First-principles data

- Na2TiCrSe4 (space group P2/m): MACE-MPA-0 (machine-learned potential) arithmetic mean of the Voigt and Reuss shear moduli 25.69 GPa, Hill Young's modulus E_H 64.62 GPa, Poisson's ratio (Hill) 0.258, longitudinal wave speed c_L in a polycrystal 4.202 km/s, transverse acoustic velocity v_T in polycrystalline form 2.401 km/s, Debye temperature derived from elastic moduli 285.6 K